DFT results

## Rb2NdYS4 (No. 10)
r²SCAN+rVV10 results
splitting of the top two valence bands: 0.00 eV